Relaxed structures from a DFT study of one N2 molecule in amorphous SiOₓ with x = 1.75 (modelled as Si40O70)

They can include metastable forms, forms that only their symmetry keeps from distorting, and reference structures, such as a clean host or a free molecule. Many lattices were held, and may come from another functional. Learned potentials proposed many of the starting structures, and made any amorphous part.

A cell of the film with one added N2 (2 N, 70 O and 40 Si atoms), relaxed in r2SCAN+rVV10:
112
Lattice="11.7661 0.1182 -0.249 0.117 11.8672 0.2287 -0.248 0.2287 11.9931" pbc="T T T"
O 2.707 5.638 0.064
O 10.879 8.353 0.139
O 5.761 10.976 0.302
O 3.35 0.462 0.539
Si 9.45 7.825 0.703
O 8.235 1.384 0.943
O 0.252 5.37 0.989
O 4.906 8.164 0.983
O 4.766 4.278 1.07
Si 4.863 11.782 1.396
O 8.72 8.988 1.549
O 9.755 6.503 1.603
O 5.734 1.062 1.764
Si 11.169 5.811 2.075
Si 7.308 0.831 2.171
Si 5.59 4.763 2.349
O 6.062 6.305 2.308
N 2.296 2.807 2.369
O 6.912 3.863 2.507
Si 5.373 7.771 2.492
O 4.477 10.811 2.625
O 7.7 11.125 2.663
O 10.969 4.37 2.802
Si 7.958 9.542 2.866
O 6.551 8.756 3.048
N 1.861 2.95 3.382
O 2.074 7.212 3.42
O 11.504 8.794 3.432
O 7.614 1.626 3.548
O 4.632 4.581 3.642
Si 0.475 7.194 3.764
O 10.453 1.909 3.852
Si 7.505 3.212 3.865
Si 3.507 7.767 3.977
Si 10.447 3.526 4.085
O 8.945 9.283 4.129
O 8.886 3.91 4.245
Si 4.028 10.704 4.162
O 3.211 9.328 4.333
O 10.731 11.164 4.398
Si 10.505 9.567 4.483
O 3.051 11.916 4.589
Si 10.842 0.716 4.886
O 6.567 3.568 5.132
Si 5.029 4.085 5.145
O 5.317 10.626 5.149
O 0.261 6.754 5.337
O 3.943 7.003 5.342
O 0.637 0.896 5.386
O 4.159 2.75 5.411
Si 2.137 0.465 5.73
O 10.879 9.029 5.979
Si 11.235 4.089 6.187
O 10.05 0.752 6.325
O 1.014 4.436 6.465
Si 4.419 5.921 6.457
O 1.749 8.487 6.525
Si 0.275 7.811 6.58
Si 3.324 2.181 6.698
O 10.185 5.203 6.723
O 6.64 8.869 6.673
Si 5.562 10.082 6.659
O 2.138 11.062 6.947
O 8.04 6.584 7.11
O 11.166 2.864 7.266
O 4.175 9.484 7.287
O 3.198 5.431 7.411
Si 2.558 9.581 7.392
Si 2.253 4.102 7.451
O 5.475 6.626 7.454
O 6.111 11.35 7.498
Si 6.811 7.524 7.575
Si 10.208 1.633 7.713
O 4.35 1.532 7.789
Si 9.056 5.54 7.825
O 6.937 1.882 7.984
O 0.037 7.181 8.036
Si 5.735 0.809 8.162
O 8.295 4.188 8.331
Si 8.254 2.58 8.646
O 10.984 0.85 8.916
O 1.69 3.878 8.942
O 2.012 9.354 8.884
O 9.766 6.292 9.084
O 7.074 7.962 9.096
Si 11.181 7.081 9.278
O 5.628 0.325 9.696
O 2.373 1.675 10.221
O 10.945 10.388 10.217
O 8.169 2.354 10.278
Si 2.219 3.266 10.326
O 0.395 6.002 10.398
Si 2.465 9.411 10.422
O 3.786 8.525 10.543
Si 7.029 8.47 10.624
O 7.254 10.087 10.636
Si 11.092 11.958 10.582
O 3.655 3.955 10.674
Si 11.383 8.914 10.727
O 2.838 10.936 10.78
Si 6.607 11.5 11.113
Si 2.175 0.422 11.22
O 4.912 6.289 11.232
O 9.725 0.522 11.277
O 1.226 8.862 11.313
Si 8.224 1.139 11.388
O 8.233 7.729 11.438
Si 4.966 7.906 11.448
O 0.571 0.263 11.451
O 1.129 3.717 11.451
Si 3.888 5.154 11.736
Si 0.96 5.318 11.743

A cell of the film with one added N2 (2 N, 70 O and 40 Si atoms), relaxed in r2SCAN+rVV10:
112
Lattice="11.5851 -0.0568 -0.227 -0.0569 11.7447 0.1426 -0.2268 0.1419 12.2614" pbc="T T T"
Si 4.259 2.936 -0.041
Si 6.385 4.804 0.016
O 3.609 4.362 0.391
Si 9.372 4.514 0.352
Si 2.459 8.486 0.38
O 2.72 6.897 0.453
O 10.235 5.847 0.636
O 7.33 7.958 0.572
Si 2.373 5.338 0.693
O 5.027 11.336 0.732
O 10.819 8.401 0.76
N 0.799 1.781 1.034
O 3.908 1.834 1.102
N 0.406 0.852 1.504
O 6.073 5.209 1.553
Si 10.459 7.108 1.638
O 9.033 3.771 1.741
Si 4.374 0.441 1.782
O 2.017 9.031 1.843
O 1.95 5.11 2.225
Si 7.571 7.831 2.169
O 9.116 7.411 2.477
O 3.055 11.349 2.531
Si 6.309 6.081 2.899
O 0.041 6.79 2.922
O 7.226 9.25 2.885
O 5.335 0.782 3.039
Si 2.759 9.834 3.022
Si 9.813 3.562 3.14
O 11.337 4.121 3.051
Si 0.803 5.405 3.306
O 4.186 9.079 3.282
O 9.93 1.958 3.388
O 4.845 6.486 3.531
O 7.163 5.336 4.058
Si 4.555 7.87 4.321
O 1.908 9.736 4.407
Si 6.995 9.42 4.48
Si 5.74 0.517 4.584
Si 8.453 4.559 4.727
Si 10.143 1.178 4.784
O 1.467 5.527 4.768
O 6.566 10.924 4.789
O 9.607 11.398 4.752
O 5.93 8.338 5.041
O 6.623 1.751 5.127
O 8.377 9.125 5.252
O 0.114 1.258 5.421
O 3.357 7.767 5.392
O 4.457 0.267 5.535
Si 7.764 2.659 5.835
Si 2.298 8.94 5.791
O 9.216 1.89 5.922
Si 9.24 10.323 5.895
O 1.77 3.223 6.052
Si 1.329 4.779 6.196
O 11.341 4.744 6.401
Si 9.863 5.451 6.45
Si 1.135 1.813 6.533
O 10.183 7.05 6.469
O 1.05 8.217 6.506
O 10.592 9.697 6.472
O 2.29 0.749 6.841
O 3.024 9.994 6.787
Si 11.157 8.264 6.929
O 8.381 11.059 7.049
Si 3.531 11.532 6.978
O 7.278 3.039 7.336
O 2.331 5.482 7.254
O 9.103 4.954 7.816
O 0.287 2.036 7.884
O 6.404 0.076 8.433
Si 7.598 10.812 8.424
Si 7.92 4.025 8.454
O 11.194 8.282 8.538
O 7.019 9.285 8.462
Si 3.028 5.502 8.715
O 4.429 6.329 8.745
Si 4.824 0.14 8.841
O 6.732 4.961 9.017
O 3.372 3.993 9.186
O 4.498 1.67 9.274
Si 0.5 2.465 9.411
O 0.418 4.073 9.529
O 8.757 7.606 9.534
O 8.52 3.055 9.594
Si 5.842 6.208 9.571
Si 7.21 8.151 9.645
O 8.669 11.047 9.61
O 1.951 6.16 9.748
Si 10.35 7.741 9.82
O 10.87 1.793 10.027
O 1.926 1.925 9.959
Si 3.413 2.606 10.029
O 10.899 6.238 10.094
O 4.509 10.972 10.319
Si 0.651 5.413 10.392
Si 9.527 2.413 10.672
O 5.46 5.889 11.143
Si 9.005 11.291 11.18
O 8.895 1.114 11.412
O 10.484 10.672 11.463
O 1.035 9.062 11.642
Si 11.001 9.125 11.557
O 9.937 3.607 11.683
Si 6.847 9.261 11.71
Si 4.784 10.346 11.811
O 0.956 5.068 11.939
O 7.738 5.05 11.941
O 7.926 10.457 12.042
O 5.638 3.408 12.133
O 3.59 9.307 12.129

A cell of the film with one added N2 (2 N, 70 O and 40 Si atoms), relaxed in r2SCAN+rVV10:
112
Lattice="11.5851 -0.0568 -0.227 -0.0569 11.7447 0.1426 -0.2268 0.1419 12.2614" pbc="T T T"
Si 6.392 4.809 0
O 3.619 4.368 0.388
Si 9.374 4.518 0.355
O 2.695 6.892 0.434
Si 2.459 8.485 0.368
O 10.243 5.848 0.636
O 7.344 7.963 0.561
Si 2.372 5.331 0.685
O 5.011 11.327 0.728
O 10.829 8.404 0.751
O 3.909 1.837 1.087
O 6.078 5.217 1.535
Si 10.47 7.113 1.633
O 9.016 3.788 1.746
Si 4.364 0.444 1.774
O 2.032 9.028 1.835
O 1.948 5.108 2.218
Si 7.585 7.837 2.158
O 9.128 7.421 2.472
O 3.036 11.364 2.522
Si 6.315 6.092 2.878
O 0.053 6.799 2.918
O 7.233 9.251 2.879
O 5.335 0.769 3.03
O 11.326 4.133 3.044
Si 2.757 9.846 3.014
Si 9.808 3.564 3.137
Si 0.803 5.407 3.301
O 4.193 9.11 3.287
O 9.94 1.959 3.373
O 4.845 6.514 3.487
O 7.155 5.338 4.041
N 4.125 3.514 4.182
Si 4.557 7.883 4.305
O 1.899 9.737 4.393
Si 6.998 9.411 4.476
Si 5.741 0.507 4.576
Si 8.439 4.559 4.721
O 9.602 11.4 4.741
Si 10.147 1.178 4.77
O 1.466 5.516 4.765
O 6.552 10.906 4.79
O 5.937 8.322 5.032
O 6.648 1.724 5.119
N 4.512 3.958 5.125
O 8.381 9.125 5.248
O 0.116 1.242 5.417
O 3.353 7.769 5.371
O 4.456 0.281 5.531
Si 7.769 2.652 5.832
Si 2.294 8.942 5.775
O 9.231 1.901 5.908
Si 9.238 10.329 5.889
O 1.736 3.224 6.076
Si 1.308 4.783 6.2
O 11.32 4.758 6.395
Si 9.843 5.465 6.439
Si 1.12 1.802 6.541
O 10.169 7.063 6.453
O 1.044 8.221 6.491
O 10.59 9.708 6.475
O 2.291 0.754 6.842
O 3.023 9.998 6.769
Si 11.153 8.268 6.919
O 8.376 11.07 7.037
Si 3.531 11.534 6.97
O 7.293 3.02 7.339
O 2.313 5.491 7.252
O 9.086 4.972 7.807
O 0.267 2.008 7.892
O 6.403 0.071 8.432
Si 7.918 4.026 8.45
O 7.03 9.282 8.449
Si 7.6 10.813 8.415
O 11.198 8.268 8.528
Si 3.026 5.505 8.706
O 4.423 6.336 8.734
Si 4.822 0.137 8.835
O 6.717 4.952 9.001
O 3.377 3.995 9.17
O 4.496 1.669 9.265
Si 0.495 2.462 9.41
O 0.409 4.073 9.51
O 8.762 7.603 9.533
O 8.535 3.078 9.599
Si 5.84 6.209 9.555
Si 7.214 8.149 9.633
O 8.677 11.048 9.597
O 1.952 6.154 9.75
Si 10.355 7.74 9.816
O 10.875 1.796 10.043
O 1.927 1.936 9.952
Si 3.416 2.611 10.018
O 10.905 6.239 10.106
O 4.504 10.971 10.313
Si 0.651 5.403 10.387
Si 9.53 2.419 10.679
O 5.465 5.894 11.129
Si 9.003 11.296 11.168
O 8.881 1.117 11.399
Si 11.004 9.134 11.548
O 10.481 10.679 11.462
O 1.039 9.081 11.633
O 9.943 3.599 11.704
Si 6.847 9.262 11.697
Si 4.781 10.341 11.804
O 0.963 5.033 11.929
O 7.747 5.056 11.928
O 7.922 10.46 12.026
O 5.646 3.413 12.12
O 3.598 9.287 12.114
Si 4.04 3.083 12.211

A cell of the film with one added N2 (2 N, 70 O and 40 Si atoms), relaxed in r2SCAN+rVV10:
112
Lattice="11.5851 -0.0568 -0.227 -0.0569 11.7447 0.1426 -0.2268 0.1419 12.2614" pbc="T T T"
Si 4.261 2.939 -0.044
Si 6.39 4.801 0.02
O 3.611 4.365 0.39
Si 9.374 4.505 0.361
O 2.731 6.9 0.449
Si 2.467 8.489 0.374
O 10.24 5.839 0.633
O 7.321 7.947 0.562
Si 2.38 5.344 0.695
O 10.821 8.396 0.735
O 5.036 11.346 0.734
O 3.893 1.836 1.091
O 6.079 5.207 1.556
Si 10.463 7.109 1.623
Si 4.372 0.45 1.78
O 9.023 3.782 1.757
O 2.018 9.032 1.835
N 10.485 11.285 1.921
O 1.954 5.118 2.227
Si 7.573 7.83 2.158
O 9.121 7.418 2.461
N -0.05 11.309 2.508
O 3.062 11.351 2.528
Si 6.311 6.084 2.9
O 0.047 6.803 2.91
O 7.229 9.253 2.865
O 5.328 0.807 3.038
Si 2.754 9.84 3.017
O 11.332 4.139 3.052
Si 9.81 3.578 3.153
Si 0.804 5.418 3.305
O 4.182 9.082 3.276
O 9.927 1.977 3.412
O 4.847 6.493 3.528
O 7.16 5.345 4.066
Si 4.559 7.88 4.317
O 1.908 9.731 4.404
Si 7.001 9.43 4.46
Si 5.742 0.524 4.579
Si 8.446 4.564 4.738
Si 10.142 1.198 4.808
O 1.462 5.542 4.769
O 6.577 10.936 4.76
O 9.609 11.417 4.772
O 5.937 8.351 5.029
O 6.623 1.753 5.137
O 8.387 9.134 5.227
O 0.116 1.271 5.429
O 3.367 7.773 5.396
O 4.465 0.252 5.533
Si 7.758 2.665 5.848
Si 2.298 8.941 5.788
O 9.215 1.905 5.947
Si 9.237 10.327 5.896
O 1.772 3.238 6.055
Si 1.327 4.792 6.197
O 11.338 4.75 6.404
Si 1.143 1.825 6.536
Si 9.857 5.454 6.452
O 10.174 7.053 6.456
O 1.045 8.214 6.493
O 10.587 9.699 6.477
O 2.302 0.764 6.833
O 3.009 9.999 6.79
Si 11.155 8.261 6.919
O 8.364 11.053 7.043
Si 3.532 11.532 6.976
O 2.326 5.498 7.256
O 7.276 3.042 7.351
O 9.103 4.961 7.823
O 0.296 2.039 7.888
O 6.397 0.078 8.426
Si 7.583 10.806 8.418
Si 7.923 4.029 8.465
O 11.2 8.26 8.528
O 7.001 9.28 8.457
Si 3.024 5.509 8.717
Si 4.819 0.144 8.839
O 4.426 6.332 8.752
O 6.731 4.962 9.024
O 3.365 3.997 9.181
O 4.498 1.678 9.265
Si 0.505 2.463 9.416
O 0.421 4.07 9.536
O 8.754 7.607 9.52
O 8.531 3.067 9.608
Si 5.84 6.208 9.577
Si 7.205 8.149 9.641
O 8.657 11.038 9.6
O 1.947 6.163 9.754
Si 10.347 7.727 9.807
O 10.875 1.79 10.031
O 1.931 1.926 9.966
Si 3.416 2.611 10.025
O 10.89 6.224 10.094
O 4.511 10.984 10.322
Si 0.649 5.41 10.397
Si 9.532 2.405 10.68
O 5.463 5.887 11.149
Si 9.009 11.278 11.165
O 8.894 1.099 11.4
O 10.496 10.658 11.413
Si 11.009 9.112 11.529
O 1.044 9.053 11.629
O 9.943 3.583 11.711
Si 6.849 9.258 11.704
Si 4.791 10.356 11.814
O 7.744 5.041 11.94
O 0.958 5.069 11.945
O 7.946 10.435 12.036
O 5.641 3.406 12.138
O 3.596 9.316 12.128

A cell of the film with one added N2 (2 N, 70 O and 40 Si atoms), relaxed in r2SCAN+rVV10:
112
Lattice="11.5851 -0.0568 -0.227 -0.0569 11.7447 0.1426 -0.2268 0.1419 12.2614" pbc="T T T"
Si 6.425 4.786 -0.044
O 3.648 4.35 0.34
Si 9.409 4.492 0.31
Si 2.489 8.467 0.324
O 2.734 6.876 0.398
O 7.377 7.937 0.51
O 10.276 5.823 0.591
Si 2.407 5.315 0.65
O 10.852 8.382 0.706
O 5.049 11.311 0.689
O 3.932 1.819 1.037
O 6.107 5.194 1.49
Si 10.5 7.088 1.587
Si 4.395 0.43 1.729
O 9.056 3.761 1.702
O 2.055 9.014 1.788
Si 7.614 7.81 2.108
O 1.994 5.094 2.187
O 9.156 7.388 2.426
O 3.072 11.343 2.477
Si 6.343 6.066 2.834
O 7.268 9.228 2.823
O 0.087 6.78 2.869
O 5.356 0.775 2.987
O 11.367 4.116 3
Si 2.789 9.825 2.966
Si 9.85 3.544 3.093
O 4.221 9.08 3.232
O 9.984 1.94 3.332
Si 0.84 5.392 3.262
O 4.877 6.485 3.454
O 7.19 5.31 3.992
Si 4.59 7.862 4.26
O 1.934 9.721 4.348
Si 7.033 9.397 4.418
Si 5.777 0.498 4.526
Si 10.197 1.161 4.729
Si 8.478 4.539 4.673
O 1.492 5.511 4.73
O 6.587 10.895 4.718
O 9.655 11.382 4.702
N 4.491 3.728 4.991
O 5.972 8.31 4.979
O 6.697 1.704 5.071
O 8.416 9.114 5.192
O 3.39 7.755 5.331
O 0.167 1.233 5.371
O 4.502 0.262 5.492
Si 2.328 8.928 5.732
Si 7.818 2.629 5.786
Si 9.27 10.313 5.845
O 9.28 1.881 5.868
N 4.801 4.339 5.867
O 1.78 3.221 6.037
Si 1.332 4.775 6.163
O 11.342 4.73 6.349
Si 9.87 5.448 6.393
O 10.205 7.044 6.403
O 1.075 8.211 6.445
O 10.612 9.688 6.448
Si 1.167 1.796 6.497
O 3.054 9.987 6.725
O 2.339 0.75 6.801
Si 11.186 8.248 6.877
Si 3.571 11.52 6.928
O 8.397 11.054 6.985
O 2.317 5.494 7.226
O 7.336 2.993 7.293
O 0.309 1.999 7.846
O 9.111 4.961 7.762
Si 7.948 4.008 8.404
O 7.06 9.263 8.401
Si 7.633 10.793 8.369
O 11.235 8.234 8.486
O 6.383 11.799 8.54
Si 3.048 5.491 8.672
O 4.445 6.322 8.699
Si 4.858 0.121 8.795
O 6.739 4.927 8.95
O 3.4 3.973 9.111
O 4.532 1.655 9.217
Si 0.529 2.442 9.368
O 0.442 4.051 9.483
Si 5.867 6.187 9.508
O 8.791 7.582 9.483
O 8.716 11.022 9.545
O 8.568 3.063 9.555
Si 7.243 8.127 9.584
O 1.985 6.131 9.731
Si 10.384 7.715 9.772
O 1.961 1.913 9.91
O 10.905 1.771 9.991
Si 3.447 2.595 9.968
O 10.931 6.215 10.07
O 4.538 10.959 10.274
Si 0.679 5.382 10.361
Si 9.561 2.396 10.63
O 5.5 5.872 11.084
Si 9.035 11.272 11.118
O 8.911 1.094 11.347
O 10.513 10.657 11.418
Si 11.031 9.11 11.503
O 1.066 9.049 11.588
Si 6.876 9.238 11.65
O 9.978 3.574 11.657
Si 4.813 10.325 11.764
O 0.986 5.021 11.906
O 7.779 5.028 11.886
O 7.953 10.437 11.973
O 5.675 3.39 12.075
O 3.623 9.277 12.07
Si 4.069 3.065 12.162

A cell of the film with one added N2 (2 N, 70 O and 40 Si atoms), relaxed in r2SCAN+rVV10:
112
Lattice="11.5851 -0.0568 -0.227 -0.0569 11.7447 0.1426 -0.2268 0.1419 12.2614" pbc="T T T"
Si 4.225 2.975 -0.033
Si 6.357 4.829 0.039
O 3.581 4.402 0.405
Si 9.354 4.536 0.377
Si 2.427 8.522 0.408
O 2.708 6.936 0.465
O 7.329 7.97 0.549
O 10.219 5.873 0.641
Si 2.356 5.383 0.721
O 10.765 8.444 0.758
O 4.995 11.367 0.817
O 3.832 1.868 1.089
N 7.609 1.068 1.63
O 6.028 5.235 1.574
Si 10.433 7.143 1.635
Si 4.282 0.495 1.817
O 9.026 3.816 1.779
N 8.315 0.264 1.933
O 1.964 9.045 1.872
Si 7.548 7.841 2.15
O 1.951 5.173 2.261
O 9.087 7.42 2.48
O 2.952 11.392 2.524
O 7.186 9.266 2.839
Si 6.271 6.118 2.912
O 0.032 6.861 2.912
Si 2.696 9.878 3.038
O 5.169 0.877 3.114
O 11.326 4.21 3.079
Si 9.815 3.629 3.176
Si 0.795 5.487 3.328
O 4.137 9.148 3.296
O 9.98 2.034 3.435
O 4.818 6.558 3.549
O 7.121 5.373 4.076
Si 4.527 7.947 4.336
Si 6.979 9.481 4.43
O 1.861 9.787 4.431
Si 5.705 0.565 4.607
Si 8.419 4.604 4.741
O 6.57 11 4.678
Si 10.161 1.236 4.822
O 1.44 5.623 4.797
O 9.623 11.46 4.775
O 5.909 8.427 5.036
O 6.608 1.79 5.137
O 8.368 9.19 5.191
O 3.34 7.847 5.423
O 0.13 1.292 5.464
O 4.497 0.242 5.626
Si 7.751 2.696 5.847
Si 2.252 8.998 5.817
O 9.211 1.94 5.947
Si 9.201 10.378 5.888
O 1.745 3.305 6.058
Si 1.293 4.856 6.215
O 11.302 4.808 6.412
Si 9.818 5.507 6.455
O 10.126 7.108 6.461
O 0.994 8.267 6.507
O 10.523 9.749 6.53
Si 1.147 1.886 6.557
O 2.937 10.056 6.838
O 2.328 0.854 6.873
Si 11.106 8.308 6.941
O 8.279 11.101 7.005
Si 3.514 11.566 7.043
O 7.262 3.073 7.349
O 2.28 5.557 7.287
O 9.061 5.02 7.825
O 0.288 2.106 7.901
O 6.987 9.299 8.447
Si 7.565 10.827 8.413
O 6.385 0.093 8.503
Si 7.893 4.072 8.462
O 11.162 8.286 8.549
Si 2.989 5.551 8.743
O 4.391 6.372 8.773
Si 4.804 0.176 8.902
O 6.689 4.986 9.025
O 3.335 4.032 9.182
O 4.489 1.721 9.292
Si 0.489 2.51 9.434
O 8.517 3.121 9.601
O 0.397 4.115 9.57
Si 5.809 6.236 9.588
O 8.719 7.64 9.562
Si 7.166 8.177 9.644
O 8.694 11.037 9.552
O 1.925 6.199 9.796
Si 10.314 7.769 9.837
O 10.856 1.828 10.035
O 1.912 1.963 9.979
Si 3.394 2.653 10.037
O 10.863 6.268 10.13
Si 0.621 5.454 10.434
O 4.48 11.043 10.398
Si 9.507 2.444 10.67
Si 8.994 11.305 11.125
O 5.441 5.917 11.163
O 8.85 1.125 11.343
O 10.473 10.711 11.453
Si 10.974 9.16 11.559
O 9.908 3.607 11.722
O 1.008 9.087 11.66
Si 6.807 9.284 11.706
Si 4.757 10.394 11.88
O 0.923 5.109 11.984
O 7.713 5.065 11.974
O 7.909 10.468 11.976
O 5.604 3.436 12.152
O 3.556 9.359 12.178

A cell of the film with one added N2 (2 N, 70 O and 40 Si atoms), relaxed in r2SCAN+rVV10:
112
Lattice="11.761 0.0238 -0.1017 0.0239 11.9247 -0.0263 -0.1014 -0.0263 11.8076" pbc="T T T"
Si 3.422 4.842 0.15
Si 7.554 3.263 0.29
Si 5.566 5.664 0.473
O 6.426 4.316 0.717
Si 1.796 10.816 0.723
O 10.61 0.648 0.803
Si 0.472 0.856 0.944
Si 9.686 11.263 1.01
O 9.852 7.328 1.051
O 11.035 3.82 1.178
O 1.476 7.401 1.445
O 7.928 2.313 1.529
O 2.677 5.079 1.581
O 5.671 6.542 1.832
O 10.608 10.201 1.797
O 8.352 11.653 1.829
Si 1.587 6.022 2.331
O 0.87 1.477 2.375
Si 11.446 4.697 2.512
Si 7.903 1.102 2.594
Si 9.601 7.125 2.651
Si 2.273 10.133 2.906
O 10.232 5.67 3.031
O 8.02 7.12 2.96
O 3.519 9.098 3.131
O 6.397 0.981 3.185
Si 6.49 6.679 3.215
Si 11.001 9.783 3.314
O 10.286 8.334 3.525
O 0.852 9.576 3.531
O 2.655 11.478 3.711
O 9.001 1.312 3.776
Si 0.433 1.984 3.848
O 0.023 3.568 3.774
O 2.085 6.439 3.819
O 6.483 5.241 3.971
O 5.726 7.831 4.059
O 10.523 11.027 4.276
Si 4.449 8.75 4.422
Si 10.352 0.747 4.505
Si 5.898 1.27 4.703
O 1.776 1.803 4.756
Si 2.773 0.543 4.992
O 4.298 1.123 4.957
O 6.403 2.77 5.05
O 4.932 10.127 5.111
Si 5.97 4.318 5.187
O 4.346 4.342 5.279
Si 2.395 6.779 5.374
O 3.502 7.97 5.477
O 6.623 0.135 5.628
O 10.22 1.133 6.085
O 1.037 7.263 6.133
N 9.867 5.335 6.266
Si 5.763 10.872 6.275
O 2.323 11.655 6.3
Si 3.347 4.974 6.413
O 6.586 4.943 6.56
O 2.153 4.019 6.904
N 10.427 4.621 6.909
O 6.586 9.748 7.062
O 0.795 1.997 7.272
Si 11.187 1.202 7.392
O 4.815 11.607 7.351
O 1.486 9.442 7.516
Si 0.898 7.946 7.593
Si 1.544 11.046 7.598
O 0.012 11.581 7.658
O 3.486 1.926 7.832
O 4.257 5.12 7.768
Si 2.072 2.751 7.879
O 11.103 7.928 7.918
Si 5.859 5.261 7.97
O 8.507 8.507 8.14
Si 4.735 0.987 8.31
O 6.109 1.821 8.283
O 6.058 6.769 8.477
Si 7.273 9.499 8.491
O 8.54 2.695 8.677
O 1.753 7.081 8.668
Si 9.948 8.513 8.863
O 2.258 11.44 9.004
O 6.422 4.268 9.111
O 7.859 10.9 9.081
Si 9.953 2.058 9.186
Si 7.022 2.767 9.223
O 10.326 10.044 9.261
O 1.759 3.068 9.434
O 6.288 8.95 9.662
O 4.549 0.438 9.825
Si 5.554 7.52 9.827
O 3.95 7.749 9.935
Si 9.239 11.055 9.916
O 9.659 0.662 9.964
Si 2.455 7.116 10.137
O 9.712 7.67 10.219
Si 3.02 0.18 10.302
O 10.605 3.084 10.27
O 2.596 5.597 10.719
Si 2.164 2.264 10.796
O 6.988 2.364 10.801
O 10.871 5.554 11.12
O 6.015 6.622 11.097
O 9.074 10.583 11.448
Si 10.312 4.093 11.504
Si 10.58 7.119 11.463
O 3.191 3.222 11.629
O 3.004 11.14 11.585
O 0.819 1.941 11.653
O 8.712 4.148 11.679
Si 0.953 7.959 11.756
O 0.887 9.587 11.776

A cell of the film with one added N2 (2 N, 70 O and 40 Si atoms), relaxed in r2SCAN+rVV10:
112
Lattice="11.761 0.0238 -0.1017 0.0239 11.9247 -0.0263 -0.1014 -0.0263 11.8076" pbc="T T T"
Si 3.414 4.84 0.154
Si 7.548 3.243 0.283
Si 5.564 5.644 0.473
O 6.407 4.283 0.706
Si 1.785 10.813 0.718
N 5.882 10.78 0.659
O 10.611 0.649 0.799
Si 0.473 0.859 0.939
N 5.896 9.692 0.885
Si 9.695 11.262 1.016
O 9.854 7.329 1.053
O 11.031 3.834 1.173
O 1.478 7.408 1.447
O 7.929 2.293 1.52
O 2.669 5.08 1.585
O 5.672 6.507 1.838
O 10.627 10.196 1.786
O 8.383 11.644 1.87
Si 1.582 6.028 2.333
O 0.872 1.484 2.368
Si 11.441 4.706 2.512
Si 7.91 1.1 2.604
Si 9.599 7.13 2.651
Si 2.272 10.133 2.902
O 10.225 5.674 3.038
O 8.017 7.13 2.955
O 3.516 9.097 3.128
O 6.403 0.971 3.191
Si 6.492 6.672 3.213
Si 11.004 9.787 3.311
O 10.284 8.341 3.522
O 0.854 9.58 3.538
O 2.66 11.483 3.698
O 9.001 1.334 3.787
Si 0.435 1.99 3.841
O 0.026 3.572 3.765
O 2.08 6.443 3.821
O 6.506 5.24 3.98
O 5.718 7.822 4.052
O 10.521 11.036 4.263
Si 4.446 8.745 4.417
Si 10.354 0.756 4.503
Si 5.9 1.265 4.707
O 1.778 1.804 4.75
Si 2.774 0.543 4.983
O 4.299 1.12 4.955
O 6.402 2.765 5.05
O 4.937 10.123 5.102
Si 5.978 4.316 5.189
O 4.354 4.35 5.27
Si 2.392 6.78 5.375
O 3.499 7.972 5.476
O 6.622 0.129 5.634
O 10.223 1.13 6.085
O 1.037 7.262 6.139
Si 5.761 10.864 6.274
O 2.321 11.654 6.288
Si 3.35 4.972 6.405
O 6.589 4.933 6.567
O 2.161 4.008 6.889
O 6.578 9.738 7.065
O 0.79 2 7.278
O 4.807 11.594 7.348
Si 11.187 1.194 7.393
O 1.498 9.441 7.514
Si 0.902 7.948 7.597
Si 1.547 11.045 7.59
O 0.014 11.575 7.651
O 3.488 1.918 7.828
O 4.255 5.117 7.763
Si 2.077 2.748 7.874
O 11.11 7.945 7.93
Si 5.856 5.251 7.972
O 8.511 8.513 8.139
Si 4.735 0.976 8.306
O 6.113 1.805 8.273
O 6.06 6.756 8.483
Si 7.268 9.492 8.493
O 8.54 2.702 8.665
O 1.757 7.084 8.673
Si 9.949 8.528 8.868
O 2.256 11.449 8.994
O 6.405 4.25 9.114
O 7.839 10.897 9.09
Si 9.944 2.057 9.186
Si 7.021 2.755 9.214
O 10.314 10.063 9.265
O 1.769 3.074 9.428
O 6.291 8.935 9.666
O 4.548 0.431 9.822
Si 5.559 7.503 9.836
O 3.956 7.737 9.948
Si 9.218 11.062 9.924
O 9.635 0.669 9.97
Si 2.457 7.114 10.143
O 9.71 7.696 10.229
Si 3.016 0.183 10.295
O 10.598 3.086 10.268
O 2.586 5.594 10.724
Si 2.163 2.266 10.791
O 6.997 2.342 10.79
O 10.849 5.557 11.104
O 6.022 6.6 11.1
Si 10.3 4.097 11.501
Si 10.577 7.122 11.462
O 9.055 10.593 11.458
O 0.814 1.937 11.64
O 3.182 3.22 11.636
O 2.986 11.139 11.573
O 8.701 4.141 11.681
Si 0.952 7.958 11.757
O 0.877 9.586 11.77
